GGA-PBE gives MnTe (P63/mmc) (shear strain of +2.25% between the [0001] and [1-100] directions) a net magnetic moment μ of 0.00 μB per atom.
r²SCAN+rVV10 gives ordered MoSe1.5Te0.5 (Imm2) ((010) in-plane biaxial strain of +1.5%) an average electron effective mass of 0.65 m_e.
LDA gives CGeSi2 (I-42d) ((100) in-plane biaxial strain of +1.5%) (remark: without LO-TO splitting) a highest Γ-point phonon frequency of 696 1/cm.
GGA-PBEsol predicts that ordered Ca0.5Sr0.5ZrO3 (Amm2) has an enthalpy of formation of -3.32 eV/atom.